DFT results

We ran r²SCAN shifted to the HSE06 gap on SrBi₂F₈ (space group C2/m) and found that its RI (long-wavelength limit) is 1.73, its high-frequency dielectric constant is 3.01, its n at 589 nm is 1.76, its long-wavelength Δn is 0.033, its Δn at 589 nm is 0.032 and its V_d is 44. When Sr₂Pd₃Zn₄Ga (space group P4̄m2) is calculated with r2SCAN, the N(E_F) is 0.44 per eV per atom.